Simulation summary

Within SCAN, Rb2Ag2HfTe4 in C2/m (remark: doubtful: it includes the strain energy of another functional's geometry) is found to have an enthalpy of formation of -0.79 eV per atom. HfW2TaC4 (hafnium tungsten tantalum carbide) in C2/m was studied in SOGGA (remark: doubtful: it includes the strain energy of another functional's geometry), where its enthalpy of formation equals -0.39 eV per atom.